DFT results

DFT (PBEsol) gives Np₂Rh₂In [P4/mbm, no. 127] a density of states within about 0.2 eV of the Fermi level of 2.610 states/eV per atom, a spin polarisation near the Fermi level of 74.98 % and a largest spin moment on one atom of 3.119 μB.

DFT (PBEsol) predicts that NaTlRuF₆ [F4̄3m, no. 216] (remark: doubtful: the average over energy may be far from the value at the Fermi level itself, and can even change the other way) has a density of states within about 0.2 eV of the Fermi level of 0.841 states/eV per atom.

r2SCAN meta-GGA predicts that In2Au2Sn3 [I4/mmm] has a density of states within about 0.2 eV of the Fermi level of 0.394 states/eV per atom.

DFT (PBEsol) gives WNb₄ [C2/m, no. 12] a density of states within about 0.2 eV of the Fermi level of 1.141 states/eV per atom.

DFT (PBEsol) predicts that Li₂AuBi [Cmcm, no. 63] has a density of states within about 0.2 eV of the Fermi level of 0.142 states/eV per atom.

SOGGA predicts that CuNb2Sb3 [P-4m2] has a density of states within about 0.2 eV of the Fermi level of 0.581 states/eV per atom, a shear modulus (Hill average) of 86.31 GPa, a Young's modulus (Hill average) of 215.1 GPa, an elastic constant C11 of 215.4 GPa, an elastic constant C12 of 113.5 GPa and an elastic constant C13 of 88.82 GPa.

DFT (PBEsol) gives Mg₇Zn [P6̄m2, no. 187] (-1% uniaxial strain parallel to [11̄00]) (remark: doubtful) a density of states within about 0.2 eV of the Fermi level of 0.334 states/eV per atom.

DFT (PBEsol) gives ZrHf4Co [P4/mmm] (+2.4% uniaxial strain along [001], other dimensions held) a density of states within about 0.2 eV of the Fermi level of 1.087 states/eV per atom, an energy relative to the unstrained cell of 5.306 meV/atom and a uniaxial stress, positive in tension of 3.386 GPa.